Simulation summary

With r²SCAN+rVV10//rev-vdW-DF2, we obtain for the reaction Ru(tmm)(CO)3* → Ru(tmm)(CO)2* + CO* on Ru(0001) (tmm: trimethylenemethane) (remark: the same calculation in rev-vdW-DF2 missed its lab check; the saddle is mainly another motion than the bond's breaking) an energy barrier for the surface reaction from the adsorbed initial state of 0.28 eV and an ETS relative to the gas-phase reactant of -3.71 eV. Calculations on CH₃C(N)CH₂O* dissociation to CH₃C(CH₂)N* + O* at the (111) surface of copper with RPBE//rev-vdW-DF2 yield an energy barrier for the surface reaction from the adsorbed initial state of 1.23 eV. Calculations on surface decomposition of MoO(OH)* to MoO₂* + H* on the Si termination of Mo₅Si₃(110) with RPBE//rev-vdW-DF2 yield an energy barrier for the surface reaction from the adsorbed initial state of 1.16 eV. With optB88-vdW//rev-vdW-DF2, we obtain for the reaction CHCHC* → CHC* + CH* on Ni(111) (remark: the same calculation in rev-vdW-DF2 missed its lab check) an energy barrier for the surface reaction from the adsorbed initial state of 0.97 eV. Calculations on the reaction CHCHCHC* → CHCHCH* + C* on Si-terminated tetragonal MoSi2(112) with r²SCAN+rVV10//rev-vdW-DF2 (remark: the same calculation in rev-vdW-DF2 missed its lab check) yield an energy barrier for the surface reaction from the adsorbed initial state of 1.95 eV. Calculations on CH₃C(C)N* dissociation to CH₃CC* + N* at the (321) surface of molybdenum with RPBE//rev-vdW-DF2 yield an energy barrier for the surface reaction from the adsorbed initial state of 1.11 eV. With RPBE//rev-vdW-DF2, we obtain for the loss of one H atom from adsorbed CHOH to the Al/Ir-terminated IrAl(110) surface, leaving HCO* and H* an energy barrier for the surface reaction from the adsorbed initial state of 0.42 eV. Calculations on the reaction Rh(Me-amd)(CO)2* → Rh(CO)2* + Me-amd* on Al/Rh-terminated RhAl(110) (Me-amd: N,N'-dimethylacetamidinate) with rev-vdW-DF2 (remark: this method missed its lab check) yield an energy barrier for the surface reaction from the adsorbed initial state of 0.07 eV and an ETS relative to the gas-phase reactant of -2.95 eV. Calculations on the ring-opening step cyclo[C(CHC)CCCHCH]* -> CCHCHC(C)CHC* on the Rh(211) surface with rev-vdW-DF2 (remark: this method missed its lab check) yield an energy barrier for the surface reaction from the adsorbed initial state of 0.50 eV. Calculations on CCN* → CN* + C* on Si-terminated TaSi₂(101̄2) with RPBE//rev-vdW-DF2 (remark: the surface itself rearranges) yield an energy barrier for the surface reaction from the adsorbed initial state of 1.37 eV. Calculations on the reaction Ir(Me-amd)* → Ir(CH3NC(CH2)NCH3)* + H* on Si-terminated IrSi(011) (axes b < a < c) (Me-amd: N,N'-dimethylacetamidinate) with RPBE//rev-vdW-DF2 yield an energy barrier for the surface reaction from the adsorbed initial state of 1.47 eV. Calculations on conversion of the ring species cyclo[C(CCH)CCHCHCH]* to cyclo[C(CC)CCHCHCH]* with release of H* onto Al/Ni-terminated NiAl(110) with r²SCAN+rVV10//rev-vdW-DF2 (remark: the same calculation in rev-vdW-DF2 missed its lab check) yield an energy barrier for the surface reaction from the adsorbed initial state of 1.04 eV. Calculations on the reaction Mo(NH3)Cl4* → MoCl4* + NH3* on Mo/N-terminated β-Mo2N(001) with r²SCAN+rVV10//rev-vdW-DF2 (remark: the same calculation in rev-vdW-DF2 missed its lab check; may include the slab's own magnetism; only an estimate, as no saddle converged) yield an energy barrier for the surface reaction from the adsorbed initial state of 1.24 eV. Calculations on the reaction Rh(C2H4)2(Cp)* → Rh(C2H4)2* + (Cp)* on Si-terminated MnP-type RhSi(011) (axes b < a < c) with RPBE//rev-vdW-DF2 (remark: DFT didn't follow the whole path; the saddle is mainly another motion than the bond's breaking; the reactant is unbound in this method, so this means little) yield an energy barrier for the surface reaction from the adsorbed initial state of 0.79 eV. Calculations on the reaction CNH2* → CNH* + H* on Ru/Si-terminated CsCl-type RuSi(110) with r²SCAN+rVV10//rev-vdW-DF2 (remark: the same calculation in rev-vdW-DF2 missed its lab check) yield an energy barrier for the surface reaction from the adsorbed initial state of 1.39 eV. Calculations on *Al(C₂H₅)₃ → *Al(C₂H₅)₂ + *C₂H₅ on the Al-terminated (110) facet of Al₃Ta with rev-vdW-DF2 (remark: this method missed its lab check; it probably has a faster way to split; an earlier saddle may be higher; the top lies below the separated reactants or products) yield an energy barrier for the surface reaction from the adsorbed initial state of 0.07 eV and an ETS relative to the gas-phase reactant of -1.34 eV. With rev-vdW-DF2, we obtain for the elementary step CH₂C(CH₂)NCCH₂* → CH₂C(CH₂)N* + CH₂C* on θ-CuAl₂(001) with Al termination (remark: this method missed its lab check; the surface itself rearranges) an energy barrier for the surface reaction from the adsorbed initial state of 1.11 eV. With optB88-vdW//rev-vdW-DF2, we obtain for the elementary step CH₂OH* → CHOH* + H* on the Ni-terminated (100) surface of δ-Ni₂Si (axes b < a < c) (remark: the same calculation in rev-vdW-DF2 missed its lab check) an energy barrier for the surface reaction from the adsorbed initial state of 0.63 eV. Calculations on the reaction CHNH2* → CNH2* + H* on Si/Ti-terminated C54-TiSi2(131) (axes a < b < c) with r²SCAN+rVV10//rev-vdW-DF2 (remark: the same calculation in rev-vdW-DF2 missed its lab check) yield an energy barrier for the surface reaction from the adsorbed initial state of 0.82 eV. With RPBE//rev-vdW-DF2, we obtain for the reaction CH2CHCHCCH2* → CH2CCHCCH2* + H* on Si-terminated PtSi(011) (axes b < a < c) an energy barrier for the surface reaction from the adsorbed initial state of 1.98 eV and an ETS relative to the gas-phase reactant of -0.02 eV. With optB88-vdW//rev-vdW-DF2, we obtain for the adsorbed-state conversion of Ti(NH)Br into Ti(HBr)N on (100)-oriented TiN with nitrogen/titanium surface termination (remark: the same calculation in rev-vdW-DF2 missed its lab check) an energy barrier for the surface reaction from the adsorbed initial state of 3.09 eV. Calculations on the reaction iPr-dad* → CH3CH(CH3)NCHCNCH(CH3)CH3* + H* on Co/Si-terminated CoSi(100) (iPr-dad: 1,4-diisopropyl-1,4-diazabutadiene) with rev-vdW-DF2 (remark: this method missed its lab check) yield an energy barrier for the surface reaction from the adsorbed initial state of 0.49 eV and an ETS relative to the gas-phase reactant of -2.31 eV. Calculations on surface decomposition of SiI₂N(CH₃)₂* to SiIN(CH₃)₂* + I* on the Si termination of NbSi₂(101̄2) with r²SCAN+rVV10//rev-vdW-DF2 (remark: the same calculation in rev-vdW-DF2 missed its lab check) yield an energy barrier for the surface reaction from the adsorbed initial state of 0.32 eV. Calculations on CoCl* → Co* + Cl* on Si-terminated CoSi₂(111) with r²SCAN+rVV10//rev-vdW-DF2 (remark: the same calculation in rev-vdW-DF2 missed its lab check) yield an energy barrier for the surface reaction from the adsorbed initial state of 0.17 eV.